Formula & Symmetry & Method & Average volume per atom [Å3/atom] \\
\hline
cesium chromium tin bromide Cs2CrSnBr6 & No. 123 & r²SCAN+rVV10 & 33.8 \\
zirconium osmium telluride ZrOsTe & No. 216 & DFT (PBE) & 21.4 \\